reaction Ni(CH2CHCH2)(Cp)* → Ni(CH2CHCH2)* + (Cp)* on Si-terminated NiSi2(111) precovered with 5.2 CH2CHCH2 per nm², 1.15 nm² cell
functional: harmonic transition-state theory on rev-vdW-DF2
remark: this method missed its lab check on clean surfaces' barriers; the surface itself rearranges; the layer rearranges into a lower form than its reference; counts from the reactant's rearranged layer; the top may be too high, as its layer is in a higher form than the reactant's; the search may have missed a lower arrangement of the layer; a lower path may have been missed; only an estimate, as no saddle converged; may be too fast, as any rise to the separated fragments isn't counted
base-10 logarithm of the forward reaction rate constant in s⁻¹ at 200 °C: -32.4
base-10 logarithm of the forward reaction rate constant in s⁻¹ at 300 °C: -24.5
base-10 logarithm of the forward reaction rate constant in s⁻¹ at 400 °C: -19.0